DFT results

| Compound | Case | Method | Remark | Coordination number of F |
|---|---|---|---|---|
| one fluorine atom introduced into the amorphous W$_{2}$N structure | mean over cells, at the most stable site | DFT-r2SCAN | a most stable site has a host atom moved to another place, and a lower one may have been missed; a learned potential made the glass | 4.3 |